SnInAg (Ima2, #46); TPSS; electronic density of states near the Fermi level (within about 0.4 eV): 0.400 states/eV per atom
ZnPt3V2 (P4/mmm, #123); r²SCAN; electronic density of states near the Fermi level (within about 0.2 eV): 0.569 states/eV per atom
Nb5Cr (Cmmm); HSE12s; V/N: 16.9 Å³ per atom
Ni2LaGe (R-3m, #166); PET-OMat-S (machine-learned potential); min. optical phonon freq. at Γ (imag. as negative): 84.56 cm⁻¹
Ca4MgTe5 (R-3m); GAM; V/N: 33.0 Å³ per atom
Au2BaO4 (I4_1/a, #88), -1.2% [001] uniaxial strain; GGA-PBEsol; static dielectric constant ε_0: 10.7
SnAg2BaO4 (I222, #23); SevenNet-0 (machine-learned potential) (remark: without LO-TO splitting); top zone-centre optical mode: 535 cm⁻¹
KScTe2 (P-3m1, #164); PET-OMat-S (machine-learned potential); Voigt–Reuss–Hill shear modulus: 18.49 GPa; Young's modulus (Voigt–Reuss–Hill average): 45.89 GPa; elastic tensor component C11: 55.18 GPa; elastic tensor component C12: 16.02 GPa; elastic tensor component C13: 16.58 GPa; elastic tensor component C33: 56.91 GPa
ZnCdMg2Se2S2 (C2, #5); r²SCAN; crystallographic density D_x: 3.856 g/cm3; mean NN distance: 2.429 Å; a-axis length: 12.80 Å; unit-cell edge length b: 5.809 Å; c lattice constant: 5.805 Å; conventional-cell β: 116.5 °
CdMgSSe (P3m1, #156), -0.5% (0001) biaxial strain; PBEsol+D3; calculated direct gap E_g,dir: 1.586 eV
Sc4SiGeS2 (I-4m2); HSE; calculated band gap: 0.00 eV
AlZnY2 (Imm2, #44); DFT-LDA (remark: doubtful: it includes the strain energy of another functional's geometry); E − E(Fm-3m): 65.98 meV atom⁻¹